DFT results

4H-SiC [P6$_3$mc], Bi dopant on a Si site, 4H polytype, Si(h) site, q = +1, no phonon-carrier scattering, defect concentration 1×10²⁰ cm⁻³, directionally averaged | r2SCAN + T-matrix and Boltzmann transport (remark: this method missed its lab check on dopants that give free carriers; the defect's scattering is probably a little low) | suppression of the phonon thermal conductivity at 300 K 69 % | thermal resistivity increment ΔW (300 K) 5.1 m K/kW